| Formula | Space group | System | Functional | Remark | Result | lab value |
|---|---|---|---|---|---|---|
| H4 Pd1 Rb2 | I4/mmm | - | r²SCAN | - | electron effective mass 0.80 m₀ | - |
| Ca3 Mg4 | I4/mmm | (101) surface, thickness t = 11.1 Å | GGA-PBEsol | - | E_surf 0.7 J m-2 | - |
| Ca2 N1 Sr1 Zn1 | Pmmm | potassium at the strontium position, 1 of 6 replaced | r²SCAN | - | average DOS within approximately ±0.4 eV of the Fermi level 0.646 states/eV per atom | - |
| Ge4RuP4 | P1 | As substituting for P (site 4 of 4), 1 in 16 | r²SCAN | - | lattice parameter a 5.091 Å; lattice parameter b 5.793 Å; c-axis length 6.353 Å; mean distance between the dopant and its 4 nearest neighbours 2.430 Å; change in cell volume per atom 0.622 % | - |
| Al2 N4 Sc1 Y1 | R3m | lead at the yttrium position, 1 of 4 replaced | BLYP | doubtful: it includes the strain energy of another functional's geometry | ΔE_sub 6.2 eV | - |
| wurtz-stannite CZSiS | - | indium at the zinc position, 1 of 4 replaced | HSE | - | calculated largest energy gap near the Fermi level 1.012 eV; calculated occupied-unoccupied gap 0.552 eV; M_tot per cell 1 μ_B; highest spin magnetic moment among all atomic sites 0.261 μ_B | undoped Cu2ZnSiS4 (orthorhombic, wurtzite-derived, Pmn21): band gap = 3.04 eV |
| C5 Ta3 V2 | C2/m | (100) surface, thickness t = 13.3 Å | r²SCAN+SOC | doubtful: it includes the strain energy of another functional's geometry | E_surf 3.3 J m-2 | - |
| ordered NbMo0.5W0.5Se4 | Pm | - | r²SCAN+D3(BJ) | - | average volume per atom 21 Å3/atom | - |
| Br2 Li4 O1 | I4/mmm | (100) surface, thickness t = 3.9 Å | HSE | - | nearest-neighbor distance averaged over all atoms 2.074 Å; distance between the top and bottom atomic planes of the slab 2.465 Å; min. internuclear distance 1.838 Å | - |
| Au4 Ca1 Cd2 | I4/mmm | (100) surface, thickness t = 3.5 Å | GGA-PBEsol | - | E_surf 1.2 J m-2 | - |
| SrPt2CuSi2 | - | (10-10) film, about 11 Å thick (on the ordered crystal's own axes), with Co for the outermost Pt | HSE | - | calculated bandgap energy 0.0 eV | - |
| Ca2 F2 Te1 | I4/mmm | antimony at the tellurium position, 1 of 5 replaced | r²SCAN | - | lattice parameter a 3.935 Å; c-axis length 12.64 Å; mean distance between the dopant and its 20 nearest neighbours 3.625 Å; change in cell volume per atom 0.368 % | - |
| stannous sulfide (SnS) | P4/nmm | (100) surface, thickness t = 10.4 Å | r²SCAN | - | E_surf 0.3 J m-2 | - |
| Ag1 Cl3 Mg1 | R-3 | (10-11) surface, thickness t = 10.7 Å | GGA-PBEsol | - | E_surf 0.3 J m-2 | - |
| Ag2 Al7 Ca3 | R-3m | palladium at the silver position, 1 of 8 replaced | AM05 | - | average DOS within approximately ±0.4 eV of the Fermi level 0.403 states/eV per atom | - |
| manganese(II) fluorosulfate (MnS2O6F2) | P-3 | - | LDA+U | - | magnetization M 0.5 Bohr magnetons per atom | - |
| Ir2PdSi2 | P4/mbm | neutral Ir vacancy, 40-atom cell | rev-vdW-DF2 | - | average DOS within approximately ±0.4 eV of the Fermi level 0.355 states/eV per atom | - |
| NaSO2Br | P21/m | (010) surface, 8.2 Å film | HSE | - | calculated minimum direct band gap 2.389 eV | - |
| ordered Ta1.5Nb0.5WRu | Pmm2 | neutral antisite ruthenium on the tungsten sublattice, calculated in a cell of 32 atoms | r²SCAN | - | average nearest-neighbor outward relaxation at the defect site 0.002 Å; largest displacement of a host atom 0.026 Å | - |
| ordered Ga0.5Al0.5Se0.875S0.125 | P3m1 | neutral selenium-site vacancy (site 7 of 7), calculated in a cell of 48 atoms | HSE06+D3(BJ) | - | calculated largest energy gap near the Fermi level 1.179 eV; calculated occupied-unoccupied gap 1.179 eV | - |
| Br1 Cu1 I2 | P2_1/m | - | PBEsol+D3 | - | hole conductivity effective mass (directional harmonic mean) 1.287 m₀ | - |
| alpha-cristobalite silicon(IV) oxide | - | platinum at the silicon position, 1 of 8 replaced | TASK | - | M_tot per cell 2 μ_B; highest spin magnetic moment among all atomic sites 0.989 μ_B | - |
| Au1 Ca1 Ga6 | P4/mmm | lithium at the gold position, 1 of 4 replaced | r²SCAN | - | ΔE_sub 0.6 eV | - |
| ordered In0.5Ga0.5As | P-4m2 | (100) surface, thickness t = 14.5 Å | GGA-PBEsol | - | calculated bandgap energy 0.5 eV | bulk In0.5Ga0.5As (alloy, F-43m): band gap = 0.81 eV |